First-principles data

With GGA-PBEsol, we obtain for Al3B3As4Sb2 [No. 156] an atomic volume of 19.8 Å^3/atom.